Computed values

| Compound | Space group | System | Functional | Remark | Result |
|---|---|---|---|---|---|
| UFe8Al4 | I4/mmm | - | BEEF-vdW | doubtful | density of states N(E) averaged over approximately EF ± 0.4 eV 1.036 states/eV per atom; spin polarisation in the vicinity of the Fermi level -22.80 %; maximum spin magnetic moment on a single atom 2.135 μ_B |
| rhombohedral SnAsSe3 | R3m, #160 | 2D form, 2L | LDA | doubtful | work function φ 5.08 eV |
| Fe2Co | I4/mmm | (110) surface, 5.9 Å film | HSE12s | doubtful: the cells may be in different spin or electronic states, so their differences needn't come from the stated change | magnetization M 2.73 μ_B/atom |
| Cs2IrFCl5 | I4mm | (100) surface, 3.6 Å film | r2SCAN+D3(BJ) | - | maximum spin magnetic moment on a single atom 0.546 μ_B |